Compound	Space group	Theory	Result
AlNbHf	Imma, #74	r²SCAN	bandwidth of hyperbolic dispersion 0.00 eV; average interband ε₂ between 800 and 2500 nm 43
Ba6Pd3Ag	P21/m	r²SCAN	ΔE<sub>f</sub> -0.4 eV per atom